Q: What does DFT-r2SCAN give for Cu₂MnTi₃S₈ (R-3m, #166)?
A: The volume scaling exponent of the magnetic moment is 0.20 and the bulk modulus B is 89.5 GPa.

Task: estimate the DFT-r2SCAN result for Am₂O₂Cl (P-3m1, #164).
Answer: intraband plasma frequency 1.03 eV, Fermi velocity v_F (rms) 0.79 ×10⁵ m/s, λ × ρ_0 41.1 ×10⁻¹⁶ Ω m², ħω_p,min 0.86 eV, maximum plasma energy ħω_p 1.11 eV and ρ_0λ along the best axis 39.9 ×10⁻¹⁶ Ω m²

Task: estimate the DFT-r2SCAN result for Na₄ScRh₃O₈ (R-3m, #166).
Answer: convex hull distance ΔE_hull 10 meV per atom, cohesive energy per atom 4.74 eV atom⁻¹ and volumetric mass density 5.46 g/cm³

Q: What does r2SCAN+rVV10 shifted to the HSE06 gap give for C₁₃H₁₀BrNO₂ (P-1, #2)?
A: The index of refraction at 589 nm for light polarized 27° from the c-axis is 1.61, the n(589 nm) at 11° from the a axis is 1.94 and the refractive index at 589 nm for light polarized at 32° to b is 2.37.